First-principles data

Within r2SCAN+U, Fe₃TiO₆ (No. 1) is found to have a site magnetic moment (max.) of 3.95 μB, a magnetisation μ0M of 0.56 T and an energy change from FM to the most stable non-FM ordering of -103.6 meV per magnetic atom.

Sc₂Mg₄Cu₅Zn₃ (No. 166) was studied in r²SCAN, where its cell volume per atom equals 16 Å³ per atom.

Fe2O3 (Ibca) was studied in r2SCAN+U, where its enthalpy of formation equals -1.7 eV atom⁻¹. Experiment gives Fe2O3 (R-3c) a formation enthalpy of -824.2 kJ/mol.

Within r²SCAN, β-LiAlH₄ is found to have an optical dielectric constant calculated with r2SCAN of 3.77.